First-principles data

formula & case & method & remark & result \\
\hline
[Ag(NH₃)(H₂O)₃]⁺(aq) + NH₃(aq) ⇌ [Ag(NH₃)₂]⁺(aq) + 3 H₂O & - & PBE0-D3(BJ)/SMD//B3LYP-D4 with no outer waters & the same calculation in ωB97M-V/SMD missed its lab check; the method's mean absolute error on like measurements is 8.8 log units & log₁₀ K_bind (25 °C) 11.2 \\
reaction of [Pb(H₂O)₆]²⁺ with CH₂N₅⁻ in water to give [Pb(CH₂N₅)(H₂O)₄]⁺ and 2 H₂O & ligand, in any protonation state: 5-aminotetrazolate & r²SCAN-D4/SMD//B3LYP-D4 with 12 explicit outer waters & the same calculation in ωB97M-V/SMD missed its lab check; the method's mean absolute error on like measurements is 1.9 log units & log₁₀ K_bind (25 °C) 2.5 \\
the aqueous equilibrium [Ru(H2O)6]³⁺ + C6H12NO4⁻ ⇌ [Ru(C6H12NO4)(H2O)2]²⁺ + 4 H2O & ligand, in any protonation state: bicinate & r²SCAN-D4/SMD//B3LYP-D4 with 12 explicit outer waters & the same calculation in ωB97M-V/SMD missed its lab check; the method's mean absolute error on like measurements is 1.9 log units & log₁₀ K_bind (25 °C) 19.6 \\
reaction [TiF₃(H₂O)₃]⁺ + F⁻ ⇌ [TiF₄(H₂O)₂] + H₂O in aqueous solution & - & PBE0-D3(BJ)/SMD//B3LYP-D4 with no outer waters & the same calculation in ωB97M-V/SMD missed its lab check; the method's mean absolute error on like measurements is 8.8 log units & log₁₀ K_bind (25 °C) 26.1 \\
reaction [Ni(H₂O)₆]²⁺ + NO₃⁻ ⇌ [Ni(NO₃)(H₂O)₅]⁺ + H₂O in aqueous solution & ligand, in any protonation state: nitrate & PBE0-D3(BJ)/SMD//B3LYP-D4 with 12 explicit outer waters & the same calculation in ωB97M-V/SMD missed its lab check; the method's mean absolute error on like measurements is 2.2 log units & log₁₀ K_bind (25 °C) 2.4 \\
substitution of H₂O in [Zn(H₂O)₆]²⁺ by Br⁻ to give [ZnBr(H₂O)₅]⁺ in water & - & PBE0-D3(BJ)/SMD//B3LYP-D4 with 12 explicit outer waters & the same calculation in ωB97M-V/SMD missed its lab check; the method's mean absolute error on like measurements is 2.2 log units & log₁₀ K_bind (25 °C) 0.6 \\
solution-phase equilibrium C₄H₄O₅²⁻ + [Ni(H₂O)₆]²⁺ ⇌ [Ni(C₄H₄O₅)(H₂O)₅]⁰ + H₂O (solvent: water) & ligand, in any protonation state: L-malate & LC-ωPBE-D3(BJ)/SMD//B3LYP-D4 with no outer waters & the same calculation in ωB97M-V/SMD missed its lab check; the method's mean absolute error on like measurements is 8.8 log units & log₁₀ K_bind (25 °C) 11.8 \\
aqueous equilibrium [Ce(H2O)8]³⁺ + NH3 ⇌ [Ce(NH3)(H2O)8]³⁺ & - & ωB97M-V/SMD//B3LYP-D4 with no outer waters & this method missed its lab check; the method's mean absolute error on like measurements is 8.1 log units & log₁₀ K_bind (25 °C) 0.1; standard reaction Gibbs energy at 25 °C -0.7 kJ mol⁻¹ \\
substitution of C₂H₃N₃ for H₂O in aqueous [Cu(H₂O)₆]²⁺ to form [Cu(C₂H₃N₃)(H₂O)₅]²⁺ & ligand, in any protonation state: 1,2,4-triazole & ωB97M-V/C-PCM//B3LYP-D4 with no outer waters & the same calculation in ωB97M-V/SMD missed its lab check & log₁₀ K_bind (25 °C) 6.0 \\
[Fe(H₂O)₆]³⁺ + H₂NSO₃⁻ ⇌ [Fe(H₂NSO₃)(H₂O)₅]²⁺ + H₂O in water & ligand, in any protonation state: sulfamate & ωB97M-V/C-PCM//B3LYP-D4 with no outer waters & the same calculation in ωB97M-V/SMD missed its lab check & log₁₀ K_bind (25 °C) 12.8 \\
reaction [Co(H₂O)₆]²⁺ + HO₂⁻ ⇌ [Co(HO₂)(H₂O)₅]⁺ + H₂O in aqueous solution & ligand, in any protonation state: peroxide & ωB97M-V/SMD//B3LYP-D4 with no outer waters & this method missed its lab check; the method's mean absolute error on like measurements is 8.1 log units & log₁₀ K_bind (25 °C) 11.0; standard reaction Gibbs energy at 25 °C -62.8 kJ mol⁻¹ \\
reaction [Fe(H₂O)₆]³⁺ + CO₃²⁻ ⇌ [Fe(HCO₃)(OH)(H₂O)₄]⁺ + H₂O in aqueous solution & ligand, in any protonation state: carbonate & LC-ωPBE-D3(BJ)/SMD//B3LYP-D4 with no outer waters & the same calculation in ωB97M-V/SMD missed its lab check; the method's mean absolute error on like measurements is 8.8 log units & log₁₀ K_bind (25 °C) 33.7 \\